We ran HSEsol on a (110)-oriented surface of Zr4CN3 [P4/mmm, No. 123] (9.2 Å thick layer) and found that its computed VBM–CBM gap is 0.00 eV.
We ran DFT-r2SCAN on Ti3Fe5RuSiGe2 [Cm, No. 8] and found that its directionally averaged hole effective mass (harmonic mean) is 0.369 m_e, its shear modulus (VRH average) is 148.6 GPa, its Hill Young's modulus EH is 369.2 GPa, its E_mix (ref. Ti3Fe5RuSi3 and Ti3Fe5RuGe3, both Imm2) is 1.597 meV/atom, its Voigt-Reuss-Hill Poisson ratio ν_VRH is 0.243 and its polycrystalline longitudinal sound velocity is 7.371 km/s.
When Rh2AsSb [P2_1/c, No. 14] is calculated with DFT-PBEsol, the ΔEf is -0.49 eV per atom.
We ran DD-RSH-CAM on a F_O center (site 6 of 7) in PbZr3O7 [P2_1/m, No. 11] (1-in-28 replacement) and found that its computed largest gap near EF is 2.901 eV, its computed E_gap (HOMO-LUMO) is 1.707 eV, its total magnetic moment per cell is 1 μB and its largest atomic spin magnetic moment is 0.102 μB.
When a Pt_Co center in HfCo2Al5 [I4/mmm, No. 139] (1-in-8 replacement) is calculated with r2SCAN+rVV10, the mean density of states in a window of roughly ±0.4 eV centred on EF is 0.378 states/eV per atom.
We ran EAM (force field) on a (110)-oriented surface of Ta3W2Mo [P4/mmm, No. 123] (6.8 Å thick layer) and found that its surface energy σ is 2.19 J m⁻².
When a (100)-oriented surface of TiNb4 [C2/m, No. 12] (13.4 Å thick layer) is calculated with DFT-PBEsol, the mean density of states in a window of roughly ±0.2 eV centred on EF is 1.389 states/eV per atom.
We ran DFT-PBEsol on CdZn4SSe4 [I-4m2, No. 119] and found that its c13 is 53.93 GPa, its c33 is 87.57 GPa, its c44 is 34.60 GPa, its Voigt-Reuss-Hill Poisson ratio ν_VRH is 0.323, its polycrystalline longitudinal sound velocity is 4.333 km/s and its polycrystalline transverse sound velocity is 2.215 km/s.
We ran r2SCAN+rVV10 on a (110)-oriented surface of magnesium metasilicate post-perovskite [Cmcm, No. 63] (10.3 Å thick layer) and found that its E_vac − E_CBM is 2.18 eV.
When a Cu_Rh center in Zr6RhSn [Pm-3, No. 200] (1-in-4 replacement) is calculated with AM05 (remark: doubtful: it includes the strain energy of another functional's geometry), the substitution energy E_sub is 1.15 eV.
When a neutral V_Al center (8-fold site) in RuCu2Al3 [P4/mmm, No. 123] (24-site supercell, all Δμ = 0 relative to the elemental phases) is calculated with vdW-DF3-opt2 (remark: doubtful: it includes the strain energy of another functional's geometry), the energy of formation is 1.28 eV.
We ran r2SCAN+SOC on a (001)-oriented surface of YCu4P2 [P4_2/mnm, No. 136] (9.4 Å thick layer) and found that its computed VBM–CBM gap is 0.00 eV.
We ran PBEsol+D3(BJ) on Sn substituting for Al (site 1 of 3) in InGa4Al3As8 [Pm] (1 in 6) (remark: doubtful: it includes the strain energy of another functional's geometry) and found that its substitution energy E_sub is 1.37 eV.
We ran DFT-r2SCAN on a F_O center (site 5 of 5) in NaTePO5 [P-1, No. 2] (1-in-20 replacement) and found that its total magnetic moment per cell is 1 μB and its largest atomic spin magnetic moment is 0.179 μB.
We ran DFT-HSE06 on the (10-10) surface of ScMnGe [P-62m] (5.6 Å film) (remark: doubtful: it includes the strain energy of another functional's geometry) and found that its surface energy σ is 1.59 J m⁻².
We ran DFT (LDA) on the (110) surface of TaNi2Al3 [P4/mmm] (8.1 Å film) and found that its work function is 4.71 eV.
When a sheet of Hf3PtSe8 [C2/m] (1 layer) is calculated with r2SCAN+D3(BJ)-ATM, the energy of cleavage is 0.27 J m⁻².
When a (010)-oriented surface of CuAlSTe [Cc, No. 9] (11.9 Å thick layer) is calculated with HSE03, the E_vac − E_CBM is 3.82 eV.
When a sheet of WMoSSe3 [P21/m] (2 layers) is calculated with r2SCAN+D3(BJ), the E_vac − E_CBM is 3.74 eV.
We ran r2SCAN+SOC on a neutral Zr-on-Ag antisite in Zr4PtAg [P4/mmm] (24-atom cell, from the pure elements) and found that its energy of formation is 0.96 eV.
When CaGaAsO [P6_3mc, No. 186] is calculated with HISS (remark: doubtful), the electron effective mass m* is 0.27 m_e.
We ran EAM (force field) on a (110)-oriented surface of Ti3Mo2Pt [P4/mmm, No. 123] (6.7 Å thick layer) and found that its surface energy σ is 1.74 J m⁻².
We ran DFT-HSE06 on a Si_Sb center (site 3 of 3) in In2AsSb [Pm, No. 6] (1-in-6 replacement) and found that its computed E_gap (HOMO-LUMO) is 0.000 eV.
We ran MS-PBEl on a (111)-oriented surface of Pt3In8Ga [Pm-3m, No. 221] (11.1 Å thick layer) (remark: doubtful: it includes the strain energy of another functional's geometry) and found that its surface energy σ is 0.71 J m⁻².
We ran mBEEF on a neutral V_K center (14-fold site) in K5PtAuO2 [P4/mmm, No. 123] (36-site supercell, all Δμ = 0 relative to the elemental phases) (remark: doubtful: it includes the strain energy of another functional's geometry) and found that its energy of formation is 0.95 eV.
We ran DFT-r2SCAN on Li3ZnSc8Ni4 [I4/mmm, No. 139] and found that its ρ is 3.922 g/cc, its average nearest-neighbor distance is 2.793 Å, its cell length a is 6.404 Å, its c lattice constant is 14.05 Å, its Li–neighbour distance averaged over the 12 closest atoms is 3.085 Å and its Zn–neighbour distance averaged over the 12 closest atoms is 3.065 Å.
When a (001)-oriented surface of NiCuAl [Cmcm, No. 63] (3.8 Å thick layer) is calculated with DFT (LDA), the work function is 4.86 eV.
When Gd2CuS2Te2O14 [P-1, No. 2] is calculated with DFT-PBEsol, the largest atomic spin magnetic moment is 6.871 μB.
When a (110)-oriented surface of RhCo3 [P4/mmm, No. 123] (7.2 Å thick layer) is calculated with DFT-PBEsol, the work function is 4.83 eV.
When Cu4CaCdSi2Te8 [Amm2] is calculated with DFT-HSE06, the electron effective mass m* is 0.14 m_e.
When a neutral Se vacancy in YScAsSe [R3m] (52-atom cell) is calculated with DFT-PBEsol, the mean density of states in a window of roughly ±0.4 eV centred on EF is 0.490 states/eV per atom.
When the (100) surface of La2Mn2O3Se2 [I4/mmm] (6.0 Å film) is calculated with WC (remark: not the ground state), the work function is 2.81 eV.